We ran PBE0-D3(BJ)//ωB97X-D3(BJ) on the gas-phase dissociation Rh(iPr-amd)(C2H4) → Rh(iPr-amd) + C2H4 (iPr-amd: N,N'-diisopropylacetamidinato) (remark: not checked against measurements; a ground state's spin is unsure) and found that its D_0 is 2.01 eV.
We ran B2GP-PLYP-D3(BJ)//ωB97X-D3(BJ) on the gas-phase dissociation YPhCl2 → YCl2 + Ph (remark: not checked against measurements) and found that its D_0 is 3.46 eV.
We ran ωB97M-V//ωB97X-D3(BJ) on the gas-phase dissociation MnCp(CO)(SMe2) → MnCp(SMe2) + CO (remark: not checked against measurements) and found that its D_0 is 1.00 eV.
We ran r²SCAN-D4//ωB97X-D3(BJ) on the gas-phase dissociation Sc(NHMe)3 → Sc(NHMe)2 + NHMe (remark: not checked against measurements) and found that its D_0 is 3.80 eV.
We ran B2GP-PLYP-D3(BJ)//ωB97X-D3(BJ) on the gas-phase dissociation TiH(vinyl)3 → Ti(vinyl)3 + H (remark: not checked against measurements) and found that its D_0 is 2.60 eV.
When the gas-phase dissociation AlCl2(hmds) → AlCl(hmds) + Cl (hmds: bis(trimethylsilyl)amido) is calculated with B2GP-PLYP-D3(BJ)//ωB97X-D3(BJ) (remark: not checked against measurements), the D_0 is 5.11 eV.
We ran B2GP-PLYP-D3(BJ)//ωB97X-D3(BJ) on the gas-phase dissociation SeCl(OtBu) → SeCl + OtBu (remark: not checked against measurements) and found that its D_0 is 2.45 eV.
When the gas-phase dissociation Pt(vtms)(CO)2 → Pt(CO)2 + SiMe3(vinyl) (vtms: vinyltrimethylsilane) is calculated with PBE0-D3(BJ)//ωB97X-D3(BJ) (remark: not checked against measurements), the D_0 is 1.40 eV.
We ran B2GP-PLYP-D3(BJ)//ωB97X-D3(BJ) on W(CO)₅·py(g) → W(CO)₅(g) + py(g) (py: pyridine) (remark: not checked against measurements) and found that its D_0 is 1.84 eV.
We ran CCSD(T)//ωB97X-D3(BJ) on the gas-phase dissociation AlCl2(OCH2CF3) → AlCl(OCH2CF3) + Cl (remark: not checked against measurements) and found that its D_0 is 5.11 eV.
We ran PBE0-D3(BJ)//ωB97X-D3(BJ) on the gas-phase dissociation Hf(iPr)(NMe2)3 → Hf(iPr)(NMe2)2 + NMe2 (remark: not checked against measurements) and found that its D_0 is 4.09 eV.
When the gas-phase dissociation Sb(NHMe)3 → Sb(NHMe)2 + NHMe is calculated with CCSD(T)//ωB97X-D3(BJ) (remark: not checked against measurements), the D_0 is 2.68 eV.